crystal & symmetry & case & functional & unit-cell parameter a [Å] & unit-cell edge length c [Å] & D$_{calc}$ [g/cm3] & avg. NN distance r$_{NN}$ [Å] & shortest Te–neighbor distance in the first coordination shell [Å] & maximum first-shell bond length around tellurium [Å] \\
\hline
trigonal SnSTe & P3m1 & at 6 GPa & PBE+D3(BJ) & 3.789 & 22.54 & 6.599 & 2.728 & 2.875 & 2.919 \\